{"formula": "BiTeS", "sg": "C2/m", "xc": "HSE06", "theoretical band gap [eV]": 0.09}
{"formula": "bayerite (Al(OH)3)", "xc": "HSE06", "theoretical band gap [eV]": 7.59}
{"formula": "lithium silver thorium chloride Li2AgThCl8", "sg": "P-1", "xc": "r2SCAN+rVV10", "conduction-band density-of-states effective mass [m0]": 11, "N_c at room temperature [cm^-3]": 9.2e+20, "CB1–CB2 separation within the CBM spin channel [eV]": 3.49, "hole effective mass m_p* [m0]": 5.0, "valence-band density-of-states effective mass [m0]": 8.3, "effective valence band density of states (300 K) [cm^-3]": 6e+20}
{"formula": "L21 ScAu2In", "xc": "r2SCAN", "wavelength at the reflectance minimum [nm]": 420, "reflectance at the dip [%]": 43}
{"formula": "ordered Hf0.5Ti0.5RhBi", "sg": "Pm", "xc": "r2SCAN", "electronic band gap at the r2SCAN level without SOC [eV]": 0.98}
{"formula": "Ca5LaMg4", "sg": "P4/mmm", "xc": "r2SCAN", "mean Ca Bader volume [Å³]": 19.0, "mean La Bader volume [Å³]": 56.5, "mean Mg Bader volume [Å³]": 45.6}
{"formula": "gadolinium silicide Gd5Si4", "sg": "Pnma", "xc": "r2SCAN", "ε_2^inter(3 eV)": 13, "ε_2^inter(5 eV)": 9.4}
{"formula": "CaHf2WO8", "sg": "Cmmm", "xc": "HSE06", "theoretical band gap [eV]": 3.91}
{"formula": "strontium zinc bismuth arsenide Sr2ZnBiAs", "sg": "P21/m", "xc": "r2SCAN+rVV10 shifted to the HSE06 gap", "theoretical E_onset − E_g [eV]": 0.12, "direct-transition absorption onset at α = 10 × 10⁴ cm⁻¹ [eV]": 1.71, "optical absorption coefficient for vertical transitions at a wavelength of 589 nm [per μm]": 29, "limiting efficiency of a 0.5-micrometre-thick solar cell based on the direct absorption spectrum [%]": 18.7}
{"formula": "barium calcium germanide BaCaGe3", "sg": "Cmcm", "xc": "r2SCAN", "average interband dielectric loss factor ε″ over the 800–2500 nm band": 14}
{"formula": "thallium nickel tin oxide Tl2NiSnO6", "sg": "C2", "xc": "r2SCAN+U", "minimum Ni–O interatomic distance [Å]": 2.02, "minimum Sn–O interatomic distance [Å]": 2.05, "minimum Tl–O interatomic distance [Å]": 2.11}
{"formula": "magnesium zirconium carbide MgZr2C", "sg": "R-3m", "xc": "r2SCAN", "maximum ρλ over the transport axes [×10⁻¹⁶ Ω m²]": 40.5}
{"formula": "Y2IrPt3Ga4", "sg": "P-4m2", "xc": "r2SCAN", "reflectance (λ = 450 nm) [%]": 47, "reflectance (λ = 550 nm) [%]": 53, "reflectance (λ = 633 nm) [%]": 52, "reflectance (λ = 650 nm) [%]": 54}
{"formula": "chromium manganese gallium carbide Cr4Mn2Ga3C3", "sg": "C2/c", "xc": "r2SCAN", "DOS at E_F [per eV per atom]": 0.31}
{"formula": "Li2ClF", "sg": "P4/nmm", "xc": "r2SCAN", "theoretical minimum direct band gap [eV]": 7.45}
{"formula": "Rh-Pt-Zn compound Rh3PtZn4", "sg": "P4/mmm", "xc": "r2SCAN", "theoretical band gap [eV]": 0.00}
{"formula": "molybdenum selenide Mo15Se19", "sg": "P63/m", "xc": "HSE06", "theoretical band gap [eV]": 0.00}
{"formula": "SrYCuTeS2", "sg": "Cmcm", "xc": "r2SCAN+rVV10", "band gap pressure coefficient [meV/GPa]": 15.1, "theoretical derivative of the band gap with respect to ln V [eV]": -0.67, "theoretical volume deformation potential of the minimum direct band gap [eV]": -0.70, "bulk modulus under hydrostatic loading [GPa]": 44.3}
{"formula": "Mg4In3Bi", "sg": "Pmma", "xc": "r2SCAN", "volume-normalized absorption cross section of a small nanosphere in water (400–700 nm) [μm²/μm³]": 7.8, "volume-normalized absorption cross section of a small nanosphere in water (700–1350 nm) [μm²/μm³]": 1.7}
{"formula": "calcium vanadium fluoride CaVF7", "sg": "P21/m", "xc": "r2SCAN", "atomic volume [Å^3/atom]": 12.0}
{"formula": "Ba3Sb2O", "sg": "Pbam", "xc": "r2SCAN+rVV10", "mean Ba Bader volume [Å³]": 29.0, "mean Sb Bader volume [Å³]": 47.2, "mean O Bader volume [Å³]": 19.4}
{"formula": "manganese vanadium oxide Mn3V2O8", "sg": "I-4", "xc": "r2SCAN+U", "conduction-band density-of-states effective mass [m0]": 12, "N_c at room temperature [cm^-3]": 1.1e+21, "CB1–CB2 separation within the CBM spin channel [eV]": 0.01, "absolute energy difference between the majority- and minority-spin conduction band edges [eV]": 0.11, "hole effective mass m_p* [m0]": 4.3, "valence-band density-of-states effective mass [m0]": 6.6}
{"formula": "Nb-Ru-Au compound Nb2RuAu", "sg": "I4/mmm", "xc": "r2SCAN", "average Nb Bader charge [e]": 1.01, "average Ru Bader charge [e]": -0.77, "average Au Bader charge [e]": -1.26}
{"formula": "silver bismuth chloride Ag3BiCl7", "sg": "Cm", "xc": "HSE06", "theoretical minimum direct band gap [eV]": 0.89, "theoretical E_g^SOC [eV]": 0.87}